- theta-alumina, complex of nitrogen incorporated on the oxygen sublattice and an aluminum vacancy defect (N_O–Vac_Al), charge +4, at a 3-fold site of O, Cs symmetry, local vibrational mode: the highest of 3: RPBE at r2SCAN's lattice (remark: its lab check passed, but had no case like this; the structure may be metastable in r2SCAN) harmonic wavenumber (100-site cell, one k-point) 1371 cm-1